Computed values

Ti2Al, (010) slab, roughly 9 Å in thickness, outermost Al sites occupied by Cd | DFT-PBEsol | total magnetic moment per atom: 0.1 μB per atom
MgGa2SnN4 (I-42m), Ge substitutional on Sn, substituted fraction x = 1/4 | TM (remark: doubtful: it includes the strain energy of another functional's geometry) | substitution energy: -0.9 eV
GaVO4 (Cmcm) | DFT-r2SCAN | calculated largest eigenvalue gap in the neighborhood of the Fermi level: 3.563 eV | calculated occupied-unoccupied gap: 3.563 eV
monoclinic BaIrO3 (C2/m), Pb substituting for Ir (site 4 of 4), 1 in 6 | DFT-PBEsol | electronic density of states near the Fermi level (within about 0.4 eV): 0.472 states/eV per atom | spin polarization P close to the Fermi level: -1.40 % | total spin magnetic moment of the cell: 0.422 Bohr magnetons | maximum atom-resolved spin moment: 0.101 Bohr magnetons
Zr2AuGe2 (P4/mbm), Sc substitutional on Zr, substituted fraction x = 1/12 | DFT-r2SCAN | electronic density of states near the Fermi level (within about 0.4 eV): 0.374 states/eV per atom
Hf4Ru7Ge6 (Im-3m) | DFT (LDA) | electronic density of states near the Fermi level (within about 0.4 eV): 0.581 states/eV per atom
NbOBr2, V substituting for Nb in a sheet, 1 in 8 | HISS+SOC | electron affinity: 4.3 eV
Al5B2P2As5 (R3m), Si substituting for Al (site 2 of 5), 1 in 15 | PET-OMat-S+D3(BJ) (machine-learned potential) | substitution energy: 1.0 eV